Calculated properties

* ordered In0.5Ga0.5N (space group R3m, no. 160), C replacing N (next to 1 Ga and 3 In), 1 in 14: WC (remark: doubtful: the moment doesn't fit the electron count, so bands are partly filled on this k-mesh) total spin magnetic moment of the cell 0.846 μ_B, largest single-site spin moment (m_max) 0.318 μ_B
* elpasolite Cs2NaBiF6 (space group Fm-3m, no. 225), neutral F vacancy defect, 30-atom cell: GGA-PBEsol total spin magnetic moment of the cell 1 μ_B, largest single-site spin moment (m_max) 0.239 μ_B
* TaMoS4 (space group R3m, no. 160), Sb replacing Ta, 1 in 4: HSE06+D3(BJ) substitution energy E_sub 5.32 eV
* W4Mo3 (space group R3m), (11-20) surface, 4.4 Å film: EAM (force field) γ_surf 2.38 J/m²